DFT results

V_O with added N near the a-SiO2/a-InGaZnO4 interface (model 2), z = 1.7 Å into amorphous SiO2, with z = 0 at interface 1 by HISS (remark: one site in one model; shallow levels aren't counted) -> stable charge with the Fermi level at the VBM of amorphous InGaZnO4 2 e, stable charge with the Fermi level at the CBM of amorphous InGaZnO4 -1 e
V_O–N complex near the a-Al2O3/a-InGaZnO4 interface, z = 1.5 Å into amorphous InGaZnO4, with z = 0 at interface 1 by HSE06 hybrid DFT (remark: one site in one model; shallow levels aren't counted; the passivant doesn't stay bonded at the defect; the defect moves or rebonds away from this site; a nearby site is lower; a lower state of another sort isn't counted; includes a wider rearrangement of the stack; its depth differs with its charge) -> stable charge with the Fermi level at the VBM of amorphous InGaZnO4 4 e, stable charge with the Fermi level at the CBM of amorphous InGaZnO4 -1 e